Computed values

At the DFT (r2SCAN) level, B on Si's site next to Ga on Si's site in alpha-quartz SiO2 (P3221) (in its lowest form at each charge) (remark: the pair may not be bound; not checked against measurements) shows an ε(−/2−) − Ev of 2.81 eV, a rate of change with pressure of ET − EV for the (-1/-2) level of -10 meV/GPa and a linear pressure coefficient of E_CBM − ε(-1/-2) of 103 meV/GPa.